Computed values

SiOCN (amorphous, 11 at% H, model formula Si<sub>40</sub>O<sub>40</sub>N<sub>18</sub>C<sub>10</sub>H<sub>14</sub>), reaction Si-N + H2S → Si-SH + H-N of one molecule with one Si-N bond, N bound to 3 Si is displaced from Si with 2 O and 2 N ligands, at a single representative 1.81 Å bond forming Si–N–Si angles of 106° and 127° by PBE0-D3(BJ) on r2SCAN+rVV10 geometries (remark: the same calculation in r2SCAN+rVV10 missed its lab check on reaction energies; the glass is a bond-switching model) → reaction energy (from the free gas and the empty glass, negative if favourable) 1.07 eV
H/Cu(111) at a coverage of 9.1 atoms/nm², recoil ejection of CuH from the surface, CuH kicked as a unit along the outward surface normal, shared ligands included, bound by 9 Cu-Cu, 1 Cu-H and 2 H-Cu bonds, Cu 0.93 Å below the topmost atom, 0.66 nm² supercell, T = 0 K, one 5.359 eV recoil trajectory by r2SCAN molecular dynamics → gain in potential energy (at 136.15 fs) 4.79 eV, gain in potential energy (at 188.49 fs) 4.94 eV
ZrSi<sub>2</sub> (space group Cmcm, no. 63), B at a vacancy trap on the Si sublattice, lowest in energy of the symmetry-distinct Si sites, B–Si coordination number 2 by DFT (r2SCAN) → vibrational energy ħω of B in the fixed host (lowest of three modes) 41 meV, vibrational energy ħω of B in the fixed host (middle of three modes) 48 meV, vibrational energy ħω of B in the fixed host (highest of three modes) 68 meV
bare (0001)-oriented ruthenium surface, Cl atom (bonded to Si, and to Ru of the surface; one of 2 alike) of intact adsorbed SiMeCl3, 0.99 nm⁻² coverage by r2SCAN ΔSCF on r2SCAN+rVV10 geometries (remark: not checked against measurements; at best metastable, as a reacted form is lower) → core-level Cl 2p3/2 binding-energy shift (relative to Cl bonded to Si in gaseous SiMeCl3, after adding the adsorbate-free surface's work function) -0.80 eV, initial-state part of the Cl 2p3/2 shift (relative to Cl bonded to Si in gaseous SiMeCl3, after adding the adsorbate-free surface's work function) 1.79 eV, final-state (screening) part of the Cl 2p3/2 shift (relative to Cl bonded to Si in gaseous SiMeCl3, after adding the adsorbate-free surface's work function) -2.59 eV
InGaZnO<sub>4</sub> (amorphous, quench rate = 270 K/ps), O atom (of those within 4 Å) whose 1s level changes most at an O vacancy (charge 0) by r2SCAN with half a core hole (remark: such values missed their lab check; a learned potential made the glass; some sites may ionize in a larger cell; some sites aren't minima in HSE06; some sites include a lasting rearrangement of the glass) → scatter (1σ) of the centroid of the O K-edge absorption (over 32 sites) 0.30 eV, centroid of the O K-edge absorption (over 528 to 548 eV, with 1 eV broadening, calibrated to ZnO's measured peak, mean over the 3 sites where it's bonded to 2 Ga and 1 Zn) 539.14 eV, centroid of the O K-edge absorption (over 528 to 548 eV, with 1 eV broadening, calibrated to ZnO's measured peak, mean over the 3 sites where it's bonded to 2 In, 1 Ga and 1 Zn) 538.80 eV, centroid of the O K-edge absorption (over 528 to 548 eV, with 1 eV broadening, calibrated to ZnO's measured peak, mean over the 3 sites where it's bonded to 2 In and 2 Zn) 538.42 eV, centroid of the O K-edge absorption (over 528 to 548 eV, with 1 eV broadening, calibrated to ZnO's measured peak, mean over the 4 sites where it's bonded to 3 In) 538.40 eV, centroid of the O K-edge absorption (over 528 to 548 eV, with 1 eV broadening, calibrated to ZnO's measured peak, mean over the 3 sites where it's bonded to 1 In, 1 Ga and 1 Zn) 538.74 eV
amorphous oxide with a metal composition of In:Ga:Zn = 3:1:1, In atom (bonded to 5 O and 1 H; to 5 O without the defect; 2.20 Å from the defect) at interstitial H (charge -1; as H on metal; nearest metals In at 1.9 Å, In at 2.2 Å, Ga at 2.8 Å, Zn at 2.9 Å and In at 2.9 Å) by LAK on r2SCAN geometries (remark: such values missed their lab check, which had only other elements; a learned potential made the glass; usually not the lowest form at this charge) → quadrupole coupling C_Q of ¹¹⁵In -248 MHz
otherwise H-passivated Ge(001)-2×1 surface, reaction I* + H* → HI(g) (recombinative desorption) at the two atoms of one dimer (Ge-I and Sn-H), 2.56 nm² supercell by rev-vdW-DF2//r2SCAN+rVV10 (remark: r2SCAN+rVV10 missed its lab check on barriers) → activation barrier 1.26 eV, reverse barrier (from the adsorbed products) 0.03 eV, overall barrier (largest rise from any state to a later one, desorption included) 1.65 eV
hexagonal GaN, defect pair of an interstitial H atom and Ca replacing Ga, charge +1, spin 1/2, about C1 symmetry, nucleus: N with 4 Ga at 1.92 to 1.96 Å, 2.92 Å from the atom with the most spin by r2SCAN on HSE06 geometries → quadrupole coupling eQVzz/h of ¹⁴N 0.36 MHz, net spin on the atom (in its Voronoi cell) 0.072 electrons
second transition state in the aqueous cleavage of the Si-O bond of Si(CH3)2-O in the ring Si(CH3)2O(SiH2O)3 (a cluster model of a low-k organosilicate) by HF2⁻, 3 further explicit waters, etchant at 1 mol/L, associative path; at this point: Si-O breaks and H transfer by B3LYP-D4/C-PCM → Si-O distance (bond to the leaving group) 2.151 Å, magnitude of the imaginary frequency 139 cm-1
amorphous InGaO_x (In/Ga = 1/2), In atom (bonded to 5 O at 2.06 to 2.16 Å), pristine, quenched model 8 by r2SCAN with semicore states (remark: such values missed their lab check, which had only other elements; a learned potential made the glass) → quadrupole coupling C_Q of ¹¹⁵In 146 MHz
electrode reaction [Co(C<sub>2</sub>O<sub>4</sub>)(H<sub>2</sub>O)<sub>4</sub>]⁺ + e⁻ = [Co(C<sub>2</sub>O<sub>4</sub>)(H<sub>2</sub>O)<sub>4</sub>] in aqueous solution, ligand, in any protonation state: oxalate by PBE0-D3(BJ)/SMD//B3LYP-D4 with 12 explicit outer waters (remark: the method's mean absolute error on like measurements is 0.19 V) → standard reduction potential vs SHE 1.78 V
α-BeO, F replacing O, charge -1, atom: Be with 3 O at 1.65 to 1.67 Å and 3 Be at 2.06 to 2.17 Å, 2.8 Å from the defect by PBEsol ΔSCF on r2SCAN geometries (remark: such values missed their lab check, which had only other elements) → core-level Be 1s binding-energy shift (relative to the perfect crystal) -1.96 eV